* 4H-SiC in P6_3mc, complex formed by an O-for-C substitution and a missing C atom, hexagonal and quasi-cubic C sites, net spin 0 μB at charge 0 and 1 μB at charge -1, metastable configuration at charge 0: DD-r2SCAN acceptor ionization energy (0/1-) 3.09 eV, charge-state transition level (0/1-) under the CBM 0.41 eV
* orthorhombic Sb2Se3 in Pnma, B on Se's site, on the 4c site with 5 Sb neighbours at a mean 3.00 Å: DD-RSH-CAM (remark: an unsure finite-size correction) charge-state transition level (5+/3+) referenced to the VBM 0.33 eV, charge-state transition level (5+/3+) under the CBM 1.05 eV
* CdTe, W-for-Cd substitution, lowest formation energy configuration for each q: DD-r2SCAN (remark: not checked against measurements) charge-state transition level (2+/1+) referenced to the VBM 0.86 eV, pressure dependence of the (+2/+1) level above EV, d(ET − EV)/dP -60 meV/GPa, d[EC − ε(+2/+1)]/dP 144 meV/GPa
* cubic Ga7AlAs8 in F-43m, Au-for-Al substitution, chemically ordered alloy: DD-RSH-CAM (remark: spin-orbit coupling matters here, and is left out; may be too deep; less sure for a partly filled d or f shell; a less sure level) acceptor ionization energy (0/1-) 0.49 eV, charge-state transition level (0/1-) under the CBM 1.21 eV